DFT results

B2GP-PLYP-D3(BJ)//ωB97X-D3(BJ) run on CoCl2⁺ + NH3 + 2e⁻ channel in electron ionization of gas-phase CoCl2(NH3) (remark: not checked against measurements) finished: thermochemical threshold energy at 0 K = 11.72 eV
DFT-r2SCAN run on monolayer α-In2Se3, at +2% biaxial strain, in a form that is polar, but stacked as AbBaC, on the polar form's lattice (remark: not checked against measurements) finished: energy relative to the polar form = 4.27 meV per 5-atom cell
B2GP-PLYP-D3(BJ)//ωB97X-D3(BJ) run on gas-phase dissociative electron attachment e⁻ + InMe2(AsH3) → InMe(AsH3)⁻ + CH3 (remark: not checked against measurements) finished: thermochemical threshold energy at 0 K = 0.95 eV
PBE0-D3(BJ)/SMD//B3LYP-D4 run on aqueous-phase Si–O bond scission by HF in the Si model cluster SiH2(SiH3)-OH, 3 extra explicit H2O, [etchant] = 1 M, associative pathway (remark: this method missed its lab check; no saddle was found, so a constrained structure stands in for it) finished: Gibbs energy of the third transition state relative to the separated reactants (Si-O breaks, 25 °C) = 19.7 kJ/mol
rev-vdW-DF2 run on reaction Al(C2H5)(EtCp)* → Al(EtCp)* + C2H5* on Al/Ni-terminated NiAl(110) (remark: this method puts whole depositions too far uphill) finished: reaction energy (each species adsorbed separately) = -0.10 eV
r2SCAN+rVV10 run on rock salt GaN with In on 16.7% of the cation sites, stress-free, one quasi-random Ga40In8N48 cell (remark: this method missed its lab check) finished: energy relative to the wurtzite phase = 821.4 meV per formula unit
optB88-vdW//PBE0-D3(BJ) run on the gas-phase reaction Al(N(CH3)2)2(hfac) → AlH(N(CH3)2)(hfac) + CH3NCH2, hfac: hexafluoroacetylacetonate (remark: the same calculation in ωB97M-V missed its lab check on main-group barriers) finished: activation enthalpy at 298 K (one step) = 203.9 kJ/mol
optB88-vdW//rev-vdW-DF2 run on the reaction SiClCH3* → SiCH3* + Cl* on Mo(110) (remark: not checked against measurements) finished: reaction energy (each species adsorbed separately) = -1.63 eV
PBE0-D3(BJ)/SMD//B3LYP-D4 run on aqueous cleavage of the Si-Si bond of Si(OH)-Si across the dimer of a nine-atom cage cut from Si(100) and capped with H (a cluster model of silicon) by F⁻, 3 extra explicit H2O, [etchant] = 1 M, associative pathway (remark: this method missed its lab check) finished: Gibbs energy of the product complex relative to the separated reactants (25 °C) = -37.8 kJ/mol
DFT-PBEsol run on Σ27 (552)[1-10] symmetric tilt grain boundary in fcc Rh (remark: the same calculation in r2SCAN missed its lab check) finished: grain boundary energy = 1.501 J/m²
r2SCAN-D4//ωB97X-D3(BJ) run on OH⁺ + Zr(OH) + 2e⁻ fragmentation channel of gas-phase Zr(OH)2 under electron impact (remark: not checked against measurements; a ground state's spin is unsure) finished: thermochemical threshold energy at 0 K = 18.52 eV
rev-vdW-DF2 on r2SCAN+rVV10 geometries run on amorphous SiOₓ with x = 1.5 (modelled as Si44O66), reaction Si-Si + NH3 → Si-NH2 + H-Si of one molecule with one Si-Si bond, at one 2.34 Å bond picked as typical, with the attacked Si bonded to 2 O and 2 Si, and the leaving Si to 4 Si at angles of 96°, 97° and 104° to the bond (remark: barely checked against measurements; the glass is a bond-switching model; probably about 0.2 eV too low, to judge by coupled cluster on molecules; the highest of 2 saddles) finished: transition-state energy (relative to the free gas and the empty glass) = 2.58 eV
rev-vdW-DF2 run on PtSi(102) in Pnma, outer planes as cut: Pt/Si/Pt/Pt at depths of 0.0/0.1/0.7/1.3 Å, axes: 5.7 × 3.6 × 6.0 Å (remark: not checked against measurements) finished: surface energy (at mid-range chemical potentials) = 2.26 J/m2, surface energy (Si-poor limit) = 2.17 J/m2, surface energy (Si-rich limit) = 2.35 J/m2
ωB97M-V//ωB97X-D3(BJ) run on the gas-phase protolysis TaF5 + HI → TaF4I + HF (remark: this method missed its lab check on transition metals' reaction enthalpies) finished: reaction enthalpy at 298 K = 53.8 kJ/mol, Gibbs energy of reaction at 100 °C and 1 bar = 52.3 kJ/mol, Gibbs energy of reaction at 200 °C and 1 bar = 52.1 kJ/mol, Gibbs energy of reaction at 300 °C and 1 bar = 51.9 kJ/mol, Gibbs energy of reaction at 400 °C and 1 bar = 51.7 kJ/mol
r2SCAN molecular dynamics run on MgO in Fm-3m, recoiling Mg atom, bonded to 6 O, 184-atom cell at 0 K, kicked about 3° off [100], 3° from pointing at a bonded neighbour, on a line that passes 0.1 Å from the O atom 2.1 Å ahead, one trajectory after a recoil of 117 eV finished: potential energy over the perfect crystal's (at 3.33 fs) = 21.89 eV, potential energy over the perfect crystal's (at 4.49 fs) = 47.13 eV, potential energy over the perfect crystal's (at 6.68 fs) = 31.05 eV, potential energy over the perfect crystal's (at 10.02 fs) = 67.95 eV, potential energy over the perfect crystal's (at 15.38 fs) = 50.69 eV, potential energy over the perfect crystal's (at 22.8 fs) = 48.28 eV
RPBE run on Sn replacing Co at the Σ11 (113)[1-10] STGB in fluorite-structure CoSi2, area per solute atom of 0.94 nm² (remark: not checked against measurements; the fracture surfaces are metastable) finished: Rice-Wang change in the work of separation per solute atom (negative if embrittling) (solute at its most stable site on either fracture surface) = -3.07 eV